DFT results

Crystal	Space group	Functional	Shear modulus G [GPa]	Modulus of elasticity in tension [GPa]
CsCd2Zn2Sb3	P63/mmc	r2SCAN+rVV10	16	42